Simulation summary

* 4H-Ge: r²SCAN+D3(BJ) calculated largest Eg near the Fermi energy 0.267 eV, calculated ε(lowest unoccupied) − ε(highest occupied) 0.267 eV
* orthorhombic RuB2, Ag_{Ru}, 1 in 16: SevenNet-0 (machine-learned potential) energy of substitution 3.7 eV
* trigonal MgZnO2 (P3m1, trigonal): HSE06 calculated largest Eg near the Fermi energy 3.502 eV, calculated ε(lowest unoccupied) − ε(highest occupied) 3.502 eV [experimental value: Mg0.5Zn0.5O (alloy): band gap 4.5 eV (film)]
* orthorhombic Cs2PbSnI3Cl3 (Pmmm, orthorhombic): PET-OMat-S (machine-learned potential) volume 44 Å3/atom
* monoclinic TaNbP2 (Cm, monoclinic), (010) surface plane, 8.3 Å film: LDA calculated band gap 0.0 eV
* trigonal SrCaCu2Sb2 (P-3m1, trigonal), Pt_{Cu}, 1 in 8: PBE energy of substitution -0.8 eV
* orthorhombic ZrSc3B2C4 (Amm2, orthorhombic): r2SCAN mean interatomic distance between zirconium and its 5 nearest neighbouring atoms 2.333 angstrom
* monoclinic Hf4SSe6Te (Pm, monoclinic), Te_{i} (q = 0), 24-atom cell, from the pure elements: LAK (remark: doubtful: it includes the strain energy of another functional's geometry) formation energy 4.3 eV
* GeBiSbTe4 (R3m): PBEsol hole effective mass (harmonic mean over directions) 0.063 mₑ
* SnSiO4 (Pc): LAK calculated band gap 3.7 eV
* orthorhombic Ge3Si4 (Imm2, orthorhombic), P_{Si} (site 6 of 8), 1 in 16: PET-OMAD-S (machine-learned potential) energy of substitution 0.3 eV
* monoclinic AlGa3P2As2 (Pm, monoclinic): GFN1-xTB (tight binding) bulk modulus K 61 GPa
* trigonal LiIO3 (P3, trigonal), Sn_{I}, 1 in 6: LDA cell spin magnetic moment 1 μ_B, maximum atom-resolved spin moment 0.122 μ_B
* SbAsO4 (P21/m): HSE06@PBE calculated band gap 4.6 eV
* RhNiAl2 (P4/mmm), (110) surface, 4.1 Å film: PBEsol E_vac − EF 4.9 eV
* monoclinic BiSb3Te6 (Cm, monoclinic), two-dimensional crystal, 3 layers: PBE+D3 CBM effective mass 0.09 mₑ
* orthorhombic K3TaNb2O9 (Amm2, orthorhombic), V_{Nb} (q = 0), 30-atom cell: PBEsol (remark: doubtful: the moment doesn't fit the electron count, so bands are partly filled on this k-mesh) calculated largest Eg near the Fermi energy 1.962 eV, calculated ε(lowest unoccupied) − ε(highest occupied) 0.000 eV
* Sn2Si3C5 (R3m), B substituting for Si (site 2 of 3), 1 in 9: PBEsol cell length a 3.246 angstrom, unit cell dimension c 40.30 angstrom, mean distance between the dopant and its 4 nearest neighbours 1.804 angstrom, relative variation of the volume per atom -2.092 %
* Li15Si4 (I-43d), neutral Si vacancy, 38-atom cell, Li-rich: rSCAN (remark: doubtful: it includes the strain energy of another functional's geometry) formation energy -0.2 eV
* rhombohedral CdZnSe2 (R3m, rhombohedral), In_{Zn}, 1 in 7: PBE+D3 (remark: doubtful: it includes the strain energy of another functional's geometry) energy of substitution 0.8 eV
* monoclinic AsPS3 (P2_1/c, monoclinic): B3LYP calculated largest Eg near the Fermi energy 3.002 eV, calculated ε(lowest unoccupied) − ε(highest occupied) 3.002 eV
* hexagonal close-packed Li, W_{Li}, 1 in 48: BLYP energy of substitution 3.1 eV
* fcc CrH2, Hf_{Cr}, 1 in 8: revTPSS (remark: not the ground state; doubtful: it includes the strain energy of another functional's geometry) energy of substitution -2.2 eV
* CdSe (Fm-3m), (001) surface, 11.5 Å film: PBE mean nearest-neighbour (NN) spacing 2.784 angstrom, height difference between the highest and lowest nuclei in the film 8.841 angstrom, smallest interatomic separation 2.756 angstrom